Calculated properties

Formula & Space group & System & Functional & Remark & top zone-centre optical mode [cm-1] \\
\hline
PtNiCu2 & I4/mmm & - & EAM (force field) & without LO-TO splitting & 277 \\
AgRhCuSi & F-43m & - & PET-MAD-S 1.6 (machine-learned potential) & without LO-TO splitting & 227 \\
WPt2Ni & I4/mmm & - & PET-OMat-S (machine-learned potential) & without LO-TO splitting & 193 \\
Sr2AgMg & Amm2 & - & SevenNet-l3i5 (machine-learned potential) & without LO-TO splitting & 168 \\
Hg2Cd2Se3Te & Pm & - & DFT-r2SCAN & without LO-TO splitting & 184 \\
TiGe3O8 & C2/m & - & DFT-PBEsol & without LO-TO splitting & 805 \\
HfZr2NbN4 & Pmmm & - & SevenNet-l3i5 (machine-learned potential) & without LO-TO splitting & 520 \\
NaTlCdS2 & C2/m & - & DFT-r2SCAN & without LO-TO splitting & 254 \\
Y2Ag2Se3S & Cm & at 4 GPa & DFT-PBEsol & without LO-TO splitting & 299 \\
layered LiMoO2 & R-3m & at 2 GPa & HSE12s & without LO-TO splitting & 706 \\
PdAu5 & Cmmm & on the lattice of NiAu5 & DFT-r2SCAN & without LO-TO splitting & 176 \\
In3Sn & Pm-3m & - & DFT-PBEsol & without LO-TO splitting & 107 \\
MoRh2Al3 & P4/mmm & - & DFT-PBEsol & without LO-TO splitting & 401 \\
MgCd4Se5 & R3m & +1.2% biaxial strain in the (0001) plane & DFT-PBEsol & without LO-TO splitting & 290 \\
Rh2Sn3Ge & Fmm2 & - & DFT-r2SCAN & without LO-TO splitting & 239 \\
MgCd5Te6 & C222 & +4.5% shear strain between [010] and [001] & DFT-PBEsol & without LO-TO splitting & 247 \\